Calculated properties

With DFT (r2SCAN), we obtain for tetragonal Cu4Sb [I4/m] a states at Fermi level with spin-orbit coupling of 0.29 per eV per atom.
With r2SCAN+rVV10, we obtain for Tl3GaCr2Te6 [C2/m] a states at Fermi level with spin-orbit coupling of 0.24 per eV per atom.
Calculations on hexagonal TiIr3B4 [P63/m] with DFT (r2SCAN) yield a states at Fermi level with spin-orbit coupling of 0.44 per eV per atom and a cohesive energy with spin-orbit coupling of 6.56 eV/atom.
Calculations on tetragonal LaScIr2Al [I-4m2] with DFT (r2SCAN) yield a states at Fermi level with spin-orbit coupling of 0.61 per eV per atom and a cohesive energy with spin-orbit coupling of 5.77 eV/atom.
With DFT (r2SCAN), we obtain for InGa3Sn2 [Cmcm] a states at Fermi level with spin-orbit coupling of 0.41 per eV per atom.
With DFT (r2SCAN), we obtain for orthorhombic HoPtGe2 [Immm] a states at Fermi level with spin-orbit coupling of 0.26 per eV per atom.
Calculations on orthorhombic La2NiSb [Pnma] with r2SCAN+rVV10 yield a states at Fermi level with spin-orbit coupling of 0.29 per eV per atom.
Calculations on tetragonal IrCu [P4/nmm] with DFT (r2SCAN) yield a states at Fermi level with spin-orbit coupling of 0.72 per eV per atom and a cohesive energy with spin-orbit coupling of 5.09 eV/atom.
Calculations on tetragonal BaRuIrB2 [I-4m2] with DFT (r2SCAN) yield a states at Fermi level with spin-orbit coupling of 0.52 per eV per atom.
Calculations on CaPtGe [Imm2] with DFT (r2SCAN) yield a states at Fermi level with spin-orbit coupling of 0.33 per eV per atom.
With DFT (r2SCAN), we obtain for orthorhombic Sr2IrB10 [Pbam] a states at Fermi level with spin-orbit coupling of 0.18 per eV per atom.
With DFT (r2SCAN), we obtain for Pd3Au2Zn4 [C2/m] a states at Fermi level with spin-orbit coupling of 0.27 per eV per atom.
With DFT (r2SCAN), we obtain for tetragonal Ca2PtCu4Ge3 [P-4m2] a states at Fermi level with spin-orbit coupling of 0.37 per eV per atom.
With r2SCAN+rVV10, we obtain for MnSbTe [P3m1] a states at Fermi level with spin-orbit coupling of 0.42 per eV per atom.
With DFT (r2SCAN), we obtain for orthorhombic Ta2NbIr [Ama2] a states at Fermi level with spin-orbit coupling of 0.37 per eV per atom and a cohesive energy with spin-orbit coupling of 7.49 eV/atom.
Calculations on BaSrPtSi [R3m] with r2SCAN+rVV10 yield a states at Fermi level with spin-orbit coupling of 0.96 per eV per atom.
With DFT (r2SCAN), we obtain for TiTa2Al [P4/mmm] a states at Fermi level with spin-orbit coupling of 1.02 per eV per atom and a cohesive energy with spin-orbit coupling of 6.01 eV/atom.
With DFT (r2SCAN), we obtain for RhIrZn4Ge2 [P-6m2] a states at Fermi level with spin-orbit coupling of 0.18 per eV per atom.
With DFT (r2SCAN), we obtain for Cr5Ir [P4/mmm] a states at Fermi level with spin-orbit coupling of 0.77 per eV per atom and a cohesive energy with spin-orbit coupling of 3.95 eV/atom.
With DFT (r2SCAN), we obtain for monoclinic TiPt3Al [C2/c] a states at Fermi level with spin-orbit coupling of 0.38 per eV per atom and a cohesive energy with spin-orbit coupling of 5.71 eV/atom.
Calculations on Na4PuHf3S8 [R-3m] with DFT (r2SCAN) yield a states at Fermi level with spin-orbit coupling of 0.29 per eV per atom.
With r2SCAN+rVV10, we obtain for orthorhombic Y4Bi3P [Cmmm] a states at Fermi level with spin-orbit coupling of 0.15 per eV per atom.
Calculations on monoclinic La6SbAs2P3 [C2/m] with r2SCAN+rVV10 yield a states at Fermi level with spin-orbit coupling of 0.05 per eV per atom.
With DFT (r2SCAN), we obtain for monoclinic Ni2PdTe2 [C2/c] a states at Fermi level with spin-orbit coupling of 0.65 per eV per atom.
With r2SCAN+rVV10, we obtain for orthorhombic AuGaBi3 [Ima2] a states at Fermi level with spin-orbit coupling of 0.36 per eV per atom.
Calculations on triclinic IrPtGe6S2 [P-1] with DFT (r2SCAN) yield a states at Fermi level with spin-orbit coupling of 0.32 per eV per atom.
With DFT (r2SCAN), we obtain for tetragonal La2Pt3AuAs4 [P-4m2] a states at Fermi level with spin-orbit coupling of 0.30 per eV per atom.
Calculations on orthorhombic Hf2MnCo2 [Immm] with DFT (r2SCAN) yield a states at Fermi level with spin-orbit coupling of 0.66 per eV per atom and a cohesive energy with spin-orbit coupling of 5.16 eV/atom.
Calculations on tetragonal Y2NbIr4Ga3 [P-4m2] with DFT (r2SCAN) yield a states at Fermi level with spin-orbit coupling of 0.61 per eV per atom.
Calculations on monoclinic Zr6Pd5Au [C2/m] with DFT (r2SCAN) yield a states at Fermi level with spin-orbit coupling of 0.86 per eV per atom.
With DFT (r2SCAN), we obtain for orthorhombic LaPt2Cu3 [Cmmm] a states at Fermi level with spin-orbit coupling of 0.32 per eV per atom and a cohesive energy with spin-orbit coupling of 4.92 eV/atom.
With DFT (r2SCAN), we obtain for tetragonal MgPd2Pt5 [I4/mmm] a states at Fermi level with spin-orbit coupling of 0.91 per eV per atom.